DFT results

Compound; Symmetry; Theory; Calculated band gap [eV]
GaO₂Tl; Ima2; HSE06; 3.1